Mg6Rh2Ir (P-3m1) was studied in r²SCAN, where its C11 equals 169 GPa, its C12 equals 69.6 GPa, its C13 equals 42.5 GPa, its C33 equals 153 GPa, its C44 equals 42.1 GPa and its C14 equals -15.7 GPa.
Within r2SCAN+rVV10, SeSiTe$_2$Y$_4$ (P2/m) is found to have a Si-site V$_{zz}$ of 0.27 ×10²¹ V/m², an asymmetry parameter of the electric field gradient at Si of 0.32, a Se-site V$_{zz}$ of -1.52 ×10²¹ V/m² and an asymmetry parameter of the electric field gradient at Se of 0.64.
CsGeRbS$_3$ (C2/m) was studied in r2SCAN+rVV10, where its bulk/shear modulus ratio equals 2.11, its longitudinal wave velocity equals 3.05 km/s, its transverse speed of sound equals 1.64 km/s, its average elastic wave velocity v$_m$ equals 1.83 km/s, its Debye temperature equals 173 K and its minimum lattice contribution to the thermal conductivity equals 0.35 W/(m·K).
Cl$_6$Cs$_2$NaZr (Fm-3m) was studied in r2SCAN+rVV10, where its first-neighbor distance r(Zr–Cl) equals 2.54 Å, its first-neighbor distance r(Na–Cl) equals 2.71 Å and its first-neighbor distance r(Cs–Cl) equals 3.71 Å.